B3LYP-D4/C-PCM predicts that the second transition state in the aqueous cleavage of the Si-Si bond of Si(SiH3)2F-SiH3 (a cluster model of silicon) by HF (3 further explicit waters, etchant at 1 mol/L, associative path; at this point: Si-Si breaks and H transfer) (remark: the vibrations don't confirm a saddle) has a length of the Si–Si bond to the leaving group of 3.269 angstrom and an imaginary frequency magnitude of 24 cm^-1.
B3LYP-D4/C-PCM predicts that the second transition state in the aqueous oxidation of the Si-Si bond of Si(SiH3)(CH3)(OH)-SiH3 (a cluster model of silicon with carbon) by H2O2 (3 further explicit waters, etchant at 1 mol/L, multistep oxidation; at this point: Si-O forms, Si-Si breaks, O-O breaks and 2 H transfers) has a length of the Si–Si bond to the leaving group of 2.448 angstrom and an imaginary frequency magnitude of 403 cm^-1.
B3LYP-D4/C-PCM gives the second transition state in the aqueous oxidation of the Si-Si bond of SiHF-Si on an edge of a ten-atom cage cut from silicon and capped with H, as on a (100) face (a cluster model of silicon) by H2O2 (3 further explicit waters, etchant at 1 mol/L, multistep oxidation; at this point: Si-O forms, Si-Si breaks, O-O breaks and 2 H transfers) a length of the Si–Si bond to the leaving group of 2.464 angstrom and an imaginary frequency magnitude of 538 cm^-1.
B3LYP-D4/C-PCM gives the first intermediate in the aqueous cleavage of the Si-Si bond of Si(OH)3-SiH3 (a cluster model of silicon) by NH3 (3 further explicit waters, etchant at 1 mol/L, associative path; at this point: adduct) a length of the Si–Si bond to the leaving group of 2.359 angstrom, an internuclear separation R(Si–N) of the new bond of 2.052 angstrom and a bond angle between the newly attached and departing groups of 91 deg.
B3LYP-D4/C-PCM predicts that the first transition state in the aqueous oxidation of the Si-Si bond of SiH2(OH)-SiH2SiH3 (a cluster model of silicon) by HO2⁻ (3 further explicit waters, etchant at 1 mol/L, multistep oxidation; at this point: Si-O forms) has a length of the Si–Si bond to the leaving group of 2.343 angstrom, an imaginary frequency magnitude of 61 cm^-1, a Si-O distance (forming bond) of 2.429 angstrom and a ∠(incoming group···central atom–leaving group) of 77 deg.
B3LYP-D4/C-PCM gives the second transition state in the aqueous cleavage of the Si-Si bond of SiH(SiH3)(OH)-SiH3 (a cluster model of silicon) by water (3 further explicit waters, in pure water, associative path; at this point: Si-Si breaks) a length of the Si–Si bond to the leaving group of 3.360 angstrom and an imaginary frequency magnitude of 63 cm^-1.
B3LYP-D4/C-PCM predicts that the intermediate in the aqueous cleavage of the Si-Si bond of Si(SiH3)2(OH)-SiH3 (a cluster model of silicon) by F⁻ (3 further explicit waters, etchant at 1 mol/L, associative path; at this point: adduct) has a length of the Si–Si bond to the leaving group of 2.349 angstrom, an internuclear separation R(Si–F) of the new bond of 1.864 angstrom and a bond angle between the newly attached and departing groups of 85 deg.
B3LYP-D4/C-PCM gives the first transition state in the aqueous oxidation of the Si-Si bond of Si(SiH3)2(OH)-SiH3 (a cluster model of silicon) by H2O2 with F⁻ (3 further explicit waters, etchant at 1 mol/L, its parts already together, multistep oxidation; at this point: Si-O forms and H transfer) a length of the Si–Si bond to the leaving group of 2.344 angstrom and an imaginary frequency magnitude of 293 cm^-1.
B3LYP-D4/C-PCM gives the first transition state in the aqueous cleavage of the Si-Si bond of Si(OH)-Si at a corner of a ten-atom cage cut from silicon and capped with H, as on a (111) face (a cluster model of silicon) by HF2⁻ (3 further explicit waters, etchant at 1 mol/L, associative path; at this point: Si-F forms) a length of the Si–Si bond to the leaving group of 2.348 angstrom, an imaginary frequency magnitude of 111 cm^-1, a Si-F distance (forming bond) of 2.159 angstrom and a ∠(incoming group···central atom–leaving group) of 85 deg.
B3LYP-D4/C-PCM gives the first transition state in the aqueous cleavage of the Si-Si bond of Si(SiH3)2(OH)-SiH3 (a cluster model of silicon) by NH2O⁻ (3 further explicit waters, etchant at 1 mol/L, associative path; at this point: Si-O forms and H transfer) a length of the Si–Si bond to the leaving group of 2.345 angstrom, an imaginary frequency magnitude of 100 cm^-1, a Si-O distance (forming bond) of 2.329 angstrom and a ∠(incoming group···central atom–leaving group) of 78 deg.
B3LYP-D4/C-PCM gives the first transition state in the aqueous cleavage of the Si-Si bond of Si(OH)3-SiH3 (a cluster model of silicon) by F⁻ (4 further explicit waters, etchant at 1 mol/L, associative path; at this point: Si-F forms) a length of the Si–Si bond to the leaving group of 2.329 angstrom, an imaginary frequency magnitude of 128 cm^-1, a Si-F distance (forming bond) of 2.180 angstrom and a ∠(incoming group···central atom–leaving group) of 76 deg.
B3LYP-D4/C-PCM predicts that the first transition state in the aqueous oxidation of the Si-Si bond of SiH(OSiH3)(SiH3)-SiH3 (a cluster model of silicon's native oxide) by peracetic acid (3 further explicit waters, etchant at 1 mol/L, multistep oxidation; at this point: Si-O forms and 2 H transfers) has a length of the Si–Si bond to the leaving group of 2.355 angstrom, an imaginary frequency magnitude of 389 cm^-1, a Si-O distance (forming bond) of 2.087 angstrom and a ∠(incoming group···central atom–leaving group) of 87 deg.
B3LYP-D4/C-PCM gives the second transition state in the aqueous oxidation of the Si-Si bond of Si(OH)3-SiH3 (a cluster model of silicon) by HO2⁻ (1 further explicit water, etchant at 1 mol/L, multistep oxidation; at this point: Si-O forms, Si-Si breaks, O-O breaks and H transfer) a length of the Si–Si bond to the leaving group of 2.481 angstrom and an imaginary frequency magnitude of 472 cm^-1.
B3LYP-D4/C-PCM gives the first intermediate in the aqueous cleavage of the Si-Si bond of SiH2(OH)-Si(SiH3)(GeH3)2 (a cluster model of SiGe) by HF2⁻ (3 further explicit waters, etchant at 1 mol/L, associative path; at this point: adduct) a length of the Si–Si bond to the leaving group of 2.369 angstrom, an internuclear separation R(Si–F) of the new bond of 1.837 angstrom and a bond angle between the newly attached and departing groups of 89 deg.
B3LYP-D4/C-PCM predicts that the second transition state in the aqueous cleavage of the Si-Si bond of SiH(OH)-Si on an edge of a ten-atom cage cut from silicon and capped with H, as on a (100) face (a cluster model of silicon) by HF2⁻ (3 further explicit waters, etchant at 1 mol/L, associative path; at this point: Si-Si breaks) (remark: the vibrations don't confirm a saddle) has a length of the Si–Si bond to the leaving group of 3.775 angstrom and an imaginary frequency magnitude of 28 cm^-1.
ωB97X-D3(BJ) predicts that the transition state of the gas-phase oxidative addition RhCp + Si2H6 → Rh(SiH3)2Cp (2-step triplet route, step 2) has a length of the Si-Si bond cleaved in the reaction of 2.33 angstrom, a Mayer bond index of the scissile Si–Si bond of 0.88, a rhodium–silicon distance of the shorter bond formed during the reaction of 2.38 angstrom, a Mayer bond order (MBO) of the shorter Rh–Si bond made in the reaction of 0.58, an internuclear distance R(Rh–Si) for the longer bond formed on going from reactants to products of 2.66 angstrom and a Mayer bond order of the longer Rh-Si bond formed in the reaction of 0.33.